{"formula": "molybdenum grain-boundary diffusion along the CSL Σ5 (210)[001] symmetric tilt boundary in face-centred cubic iridium", "xc": "r²SCAN", "remark": "this method missed its lab check", "energy of the substitutional Mo above the most stable state of Mo there [eV]": 0.00, "energy of the pair of substitutional Mo and a vacancy on Ir sites above the most stable state of Mo there [eV]": 1.26, "energy of the Mo interstitial or interstitialcy above the most stable state of Mo there [eV]": 1.92}